In experiments on InAs (F-43m), the formation enthalpy is -58.6 kJ/mol (298 K). When InAs (indium arsenide) (No. 221) is calculated with PBE, the formation energy from the elements is 0.18 eV atom⁻¹.

We ran r²SCAN on CsSrFe4As4 (P4/mmm) and found that its largest atom-resolved magnetic moment is 2.91 μ_B, its magnetization is 0.00 T, its absolute value of the spin polarization at E$_{F}$ is 0.0 % and its E(lowest non-FM order) − E(FM) is -242 meV per magnetic atom.